Simulation summary

According to HSE06, Si on Hf's site next to interstitial O in monoclinic HfO2 (space group P21/c) has a metastable charge-state transition level (0/−1) referenced to the VBM of 3.03 eV, a metastable charge-state transition level (0/−1) under the CBM of 2.65 eV, a metastable charge-state transition level (−1/−2) referenced to the VBM of 1.93 eV, a metastable charge-state transition level (−1/−2) under the CBM of 3.75 eV, a metastable charge-state transition level (−2/−3) referenced to the VBM of 5.46 eV and a metastable charge-state transition level (−2/−3) under the CBM of 0.23 eV.